## CH₂CH(CH₂)N/NiAl(100) (Al-terminated)
RPBE//rev-vdW-DF2 results
remark: the same calculation in rev-vdW-DF2 missed its lab check
formation energy taking CH₄(g), NH₃(g) and H₂(g) as reference states: 2.35 eV

## cyclo-C(CHC)CH(O)CHCHCH adsorption structure on Rh(100)
RPBE//rev-vdW-DF2 results
remark: the same calculation in rev-vdW-DF2 missed its lab check
formation energy taking CH₄(g), H₂O(g) and H₂(g) as reference states: 9.80 eV

## Hf(NH)Cl₂/HfN(100) with mixed Hf/N termination
r²SCAN+rVV10//rev-vdW-DF2 results
remark: the same calculation in rev-vdW-DF2 missed its lab check
ΔE_form (ref. Hf(s), HCl(g), NH₃(g), H₂(g)): -6.51 eV

## Ga substituting for Si near the Si₃N₄/GaN interfaces on both polar faces, 4.0 Å into the amorphous Si3N4 from interface 1, the Ga face, (0001), of GaN against Si3N4, at a site bonded to 4 N, Fermi level at the VBM of GaN, against α-Ga and Si
HSE06 results
remark: one site in one model; a hybrid's energy for a metal is a doubtful reference; not checked against measurements
E_form(q = 0): 4.12 eV
E_form(q = -1): 4.95 eV

## SiH₃ on nickel-terminated δ-Ni₂Si(100) (axes b < a < c) with a pre-existing PF₃ coverage of 2.9 per nm², 1.05 nm² cell
rev-vdW-DF2 results
remark: this method missed its lab check on clean surfaces; the layer rearranges into a higher form than its reference, and a lower one may exist
E_f (vs. SiH₄(g), H₂(g)): -1.59 eV
change in adsorption energy relative to the clean surface (positive = weaker binding): 0.28 eV

## atomic H adsorbed on Ir(111) precovered with 2.9 I per nm², 1.03 nm² cell
optB88-vdW//rev-vdW-DF2 results
remark: the same calculation in rev-vdW-DF2 missed its lab check on clean surfaces
E_form (ref. H₂(g)): -0.44 eV
change in adsorption energy relative to the clean surface (positive = weaker binding): 0.04 eV

## RuH(PF3)3 adsorbed on Al/Ru-terminated RuAl(110)
optB88-vdW//rev-vdW-DF2 results
remark: the same calculation in rev-vdW-DF2 missed its lab check; some starts fell apart, so it may be short-lived
ΔE_form (ref. Ru(s), HF(g), PH₃(g), H₂(g)): -8.32 eV

## SiHCl₂ adsorbed on (112)-oriented, Si-terminated tetragonal MoSi₂ after prior adsorption of 6.5 Br atoms/nm², 1.24 nm² cell
r²SCAN+rVV10//rev-vdW-DF2 results
remark: the same calculation in rev-vdW-DF2 missed its lab check on clean surfaces; the surface itself rearranges; the layer rearranges into a higher form than its reference, and a lower one may exist; the layer has a lower arrangement that the search missed
formation energy taking HCl(g), SiH₄(g) and H₂(g) as reference states: -1.88 eV

## atomic N adsorbed on Al/Cu-terminated θ-CuAl2(101)
optB88-vdW//rev-vdW-DF2 results
remark: the same calculation in rev-vdW-DF2 missed its lab check; the surface itself rearranges
E_f (vs. NH₃(g), H₂(g)): -0.65 eV

## N-vacancy defect near the interface of pseudomorphically strained Al₀.₅Ga₀.₅N on GaN(0001), 4.1 Å into the Al0.5Ga0.5N from interface 2, the N face, (000-1), of GaN against Al0.5Ga0.5N, at a site bonded to 2 Al + 2 Ga, Fermi level at the VBM of GaN, against N2 molecules
HISS results
remark: one site in one model; not checked against measurements
E_form(q = +3): 0.38 eV
E_form(q = +2): 1.19 eV
E_form(q = +1): 1.95 eV
E_form(q = 0): 5.54 eV
E_form(q = -1): 9.43 eV

## CH₃N(CH₂)CH₃ on aluminum-terminated D0₂₃-structured ZrAl₃(110)
r²SCAN+rVV10//rev-vdW-DF2 results
remark: the same calculation in rev-vdW-DF2 missed its lab check
formation energy taking CH₄(g), NH₃(g) and H₂(g) as reference states: 1.83 eV

## AlHCp adsorbed on Al-terminated Ni2Al3(10-11)
r²SCAN+rVV10//rev-vdW-DF2 results
remark: the same calculation in rev-vdW-DF2 missed its lab check
formation energy relative to Al(s), CH₄(g) and H₂(g): 5.33 eV